DFT results

| Formula | Case | Theory | Remark | Result |
|---|---|---|---|---|
| bilayer of α-In2Se3-type Ga2Te3 (fourfold side down) in AbBcA CaAbC stacking | bottom-up stacking notation, uppercase anions | rev-vdW-DF2 with spin-orbit coupling | not checked against measurements; rough, as the gap is nearly or fully closed; a layer's own planes slip at some shifts, so it may keep its form only by symmetry | valence band maximum relative to the vacuum above (at Γ) -5.160 eV; share of the valence band maximum on layer 1 from the bottom 2 %; share of the valence band maximum on layer 2 from the bottom 98 %; conduction band minimum relative to the vacuum above (at M) -5.271 eV; share of the conduction band minimum on layer 1 from the bottom 72 %; share of the conduction band minimum on layer 2 from the bottom 28 % |
| α-In₂Se₃-structured bilayer In₂S₃ with cation coordination 6-4-4-6 and site sequence AcBbA BcCaB from bottom to top | ε_biaxial = -4%, registry given bottom first, anions in caps | LDA | not checked against measurements; a layer's own planes slip at some shifts, so it may keep its form only by symmetry | valence band maximum relative to the vacuum above -6.859 eV; conduction band minimum relative to the vacuum above -5.998 eV |
| bilayer of ZrSSe (Se-Zr-S from the bottom) on ZrSSe (S-Zr-Se from the bottom) in AbC BcA stacking | bottom-up stacking notation, uppercase anions | optB86b-vdW | not checked against measurements | valence band maximum relative to the vacuum above -5.904 eV; conduction band minimum relative to the vacuum above -5.373 eV |
| NbOI₂ monolayer (NbOI₂ structure type) | with +4% biaxial strain applied, after relaxing an initially polar structure | HSE06 on r2SCAN+rVV10 geometries | not checked against measurements | valence band maximum relative to the vacuum above (at X) -5.874 eV; conduction band minimum relative to the vacuum above (at Y) -3.827 eV |
| SnSSe (Se-Sn-S from the bottom) on PtSe₂ bilayer with both layers on AbC sites | stacking sequence read from the bottom up, capital letters denote anions, lattice-matched by strain | rev-vdW-DF2 with spin-orbit coupling | not checked against measurements | valence band maximum relative to the vacuum above (at 0.31 of the way from Γ to K) -5.821 eV; share of the valence band maximum on layer 1 from the bottom 82 %; share of the valence band maximum on layer 2 from the bottom 18 %; conduction band minimum relative to the vacuum above (at M) -5.578 eV; share of the conduction band minimum on layer 1 from the bottom 11 %; share of the conduction band minimum on layer 2 from the bottom 89 % |
| CuInP₂S₆-type monolayer of CuSbP₂S₆ | P↑, relaxed from a polar initial configuration | PBEsol | not checked against measurements; another form is lower than the polar one | valence band maximum relative to the vacuum above -5.598 eV; conduction band minimum relative to the vacuum above -3.881 eV |
| AbA Ba-stacked BP on WSSe, with the WSSe atomic planes Se, W, S from the bottom up | stacking sequence read from the bottom up, capital letters denote anions, lattice-matched by strain | r2SCAN+rVV10 | not checked against measurements | valence band maximum relative to the vacuum above (at K) -5.366 eV; share of the valence band maximum on layer 1 from the bottom 1 %; share of the valence band maximum on layer 2 from the bottom 99 %; conduction band minimum relative to the vacuum above (at K) -4.213 eV; share of the conduction band minimum on layer 1 from the bottom 5 %; share of the conduction band minimum on layer 2 from the bottom 95 % |
| a bilayer of GaSe-type GaInS2 (S-In-Ga-S from the bottom) on ZrS2 in AbC BccB stacking | sites lettered from the bottom, anions in capitals, strained to a common lattice | rev-vdW-DF2 with spin-orbit coupling | not checked against measurements | valence band maximum relative to the vacuum above (at 0.24 of the way from Γ to K) -6.223 eV; share of the valence band maximum on layer 1 from the bottom 33 %; share of the valence band maximum on layer 2 from the bottom 67 %; conduction band minimum relative to the vacuum above (at M) -5.084 eV; share of the conduction band minimum on layer 1 from the bottom 99 %; share of the conduction band minimum on layer 2 from the bottom 1 % |